Computed values

a-Hf–Si–O (16.7 at.% Hf, 16.7 at.% Si and 66.7 at.% O) | r²SCAN (remark: a learned potential made the glass) | static relative permittivity: 9.628